Calculations on a free-standing (001) slab of polar orthorhombic (Pca21) ZrO2 with 6 cation layers (polarization axis c, +1.5% applied biaxial strain, adsorbate-free, faces identified by their as-cleaved polarity) with r²SCAN+rVV10 (remark: not checked against measurements; the film left that phase as it relaxed, and what it became depends on the search) yield a mean bond length in cation layer 1 (counted from the polarization's positive face) of 2.085 Å, a mean bond length in cation layer 2 (counted from the polarization's positive face) of 2.134 Å, a mean bond length in cation layer 3 (counted from the polarization's positive face) of 2.138 Å, a mean bond length in cation layer 4 (counted from the polarization's positive face) of 2.138 Å, a mean bond length in cation layer 5 (counted from the polarization's positive face) of 2.134 Å and a mean bond length in cation layer 6 (counted from the polarization's positive face) of 2.085 Å.